First-principles data

Compound, Space group, System, Theory, Remark, Result
orthorhombic copper metagermanate, "Pmma, no. 51", "sheet, 1L", r2SCAN+D3(BJ), not the ground state, electron affinity 5.83 eV
MgMn2Te4, I41/amd, "neutral Mn-on-Mg antisite, 28-atom cell, from the pure elements", r²SCAN, -, formation energy 0.71 eV
Mg2Al2Se5, P-3m1, "sheet, 1 layer", HSE06+D3, -, electron affinity 3.11 eV
Mg3Zn4S7, "Cm, no. 8", "neutral V_Zn center (site 3 of 4), 42-atom supercell, elemental reference states", PBEsol, doubtful, formation energy 4.51 eV
In4GaN5, Imm2, "(100) surface, 5.2 Å film", HSEsol, -, electron affinity 4.36 eV
Ba3Ti2InO9, "P-3m1, no. 164", "neutral V_Ti center, 30-atom supercell, elemental reference states", HSE06, doubtful: it includes the strain energy of another functional's geometry, formation energy 14.96 eV
KMgSbBr2Cl4, "C2, no. 5", -, OFR2, -, hole mass (harmonic mean over directions) 2.445 m_e; energy of mixing from KMgSbCl6 and KMgSbBr6 in the P312 structure -1.536 meV/atom
Ag3PSe4, "Pmn21, no. 31", "Te_P center, on 1 of 4 sublattice sites", PBEsol, -, substitution energy 0.96 eV